Simulation summary

F interstitial in amorphous In-Zn-O (In:Zn = 1:3), averaged over sites by DD-PBE0 + transition-state theory with r2SCAN prefactors (remark: a learned potential made the glass; not checked against measurements; a lower hop is often missed; one hop doesn't show how mobile it is) -> log10 of the lowest-barrier hop rate per second, charge -1, F moving to another site, at 100 °C 1.8, log10 of the lowest-barrier hop rate per second, charge -1, F moving to another site, at 250 °C 5.0, log10 of the lowest-barrier hop rate per second, charge -1, F moving to another site, at 400 °C 6.7
amorphous Ga-Zn oxide (Ga:Zn = 2:1), O atom (bonded to 2 Ga and 1 Zn; 3.45 Å from the defect) at an O vacancy holding two H (charge +2; as one H on metal and a hydroxyl; the missing O was bonded to 2 Ga and 1 Zn; nearest metals Zn at 1.7 Å, Ga at 1.8 Å, Ga at 3.1 Å, Ga at 3.3 Å and Ga at 3.3 Å) by LAK on r2SCAN geometries (remark: such values missed their lab check; a learned potential made the glass; includes a lasting rearrangement of the glass) -> C_Q(¹⁷O) 5.20 MHz
gallium antimonide (GaSb) [#216], uniaxial strain εzz, z ⊥ (111), εxx = εyy = εxy = 0 by r²SCAN -> elastic strain energy per atom under a tensile strain of 18% 216.8 meV per atom
Ge–O bond cleavage in GeF3-OSiH3, a cluster model of oxidized SiGe, via acidic hydrolysis with H3O⁺ in aqueous solution, 3 additional explicit water molecules, 1 M etchant, associative mechanism by ωB97M-V/SMD//B3LYP-D4 (remark: this method missed its lab check) -> ΔE_elec of adduct IM4 relative to the isolated reactants -76.7 kJ/mol, TS5 electronic energy for the Ge–O scission step referenced to the reactants at infinite separation -36.8 kJ/mol, ΔE_elec of the product complex vs. separated reactants -81.0 kJ/mol